Computed values

the reaction NH* → H* + N* on Rh(100) | RPBE//rev-vdW-DF2 | activation barrier from the adsorbed reactant 1.39 eV
amorphous oxide with a metal composition of In:Ga:Zn = 3:2:1, O atom (bonded to 2 In and 1 Ga; 3.15 Å from the defect) at interstitial H (charge -1; as H on metal; nearest metals In at 1.8 Å, Zn at 2.1 Å, Ga at 2.7 Å, Zn at 3.1 Å and Ga at 3.5 Å) | r²SCAN (remark: such values missed their lab check; a learned potential made the glass; usually not the lowest form at this charge) | quadrupole coupling C_Q of ¹⁷O 5.71 MHz | field-gradient asymmetry η 0.23